Simulation summary

Li6NBr3 (I4/m, no. 87), initially I4/m | PBE | calculated E_g^dir: 2.382 eV